Crystal & Symmetry & Theory & E$_{form}$ [eV atom⁻¹] \\
\hline
Li$_2$Cu$_2$HfS$_4$ & C2/m & r2SCAN meta-GGA & -1.20 \\
W$_2$CuAl$_5$ & P4/mmm & r2SCAN meta-GGA & -0.17 \\